Calculated properties

| Compound | Space group | System | Functional | Result |
|---|---|---|---|---|
| Sc3Se4 | Cmmm | (201) surface | r2SCAN meta-GGA | work function 3.8 eV |
| tantalum germanide (Ta2Ge) | I4/mcm | - | r2SCAN meta-GGA | bulk modulus 215 GPa |
| potassium palladium arsenide (KPd5As3) | Cmcm | - | r2SCAN meta-GGA | bulk modulus 92 GPa |
| Cs2Li2SiO4 | P-1 | - | r2SCAN meta-GGA | share of the positive part of the expansion at 300 K that modes with a negative Grüneisen parameter cancel, by r2SCAN 0.00 %; mean linear thermal expansion at 300 K in the full quasi-harmonic approximation by r2SCAN 20.7 10⁻⁶/K; product of Young's modulus and the square of r2SCAN's mean linear expansion at 300 K 20.0 J/(m³ K²) |